DFT results

Formula & Space group & Case & Functional & Remark & Result \\
\hline
zincblende gallium arsenide & - & substitutional oxygen on the arsenic site next to a missing gallium atom, net spin moment: 2 μB for charge 0, 1 μB for charge -1 & HISS & - & ΔQ (0/-1) 4.79 amu^½ Å; max. atomic displacement, 0/-1 0.32 angstrom \\
α-Al2O3 & R-3c & Ga on Al's site next to N on O's site, charge +4, C1 symmetry, local vibrational mode: the 2nd highest of 2, an asymmetric O-N-O stretch & HSE06 at r2SCAN's lattice & its lab check passed, but had no case like this & vibrational frequency in the harmonic approximation 1038 cm-1 \\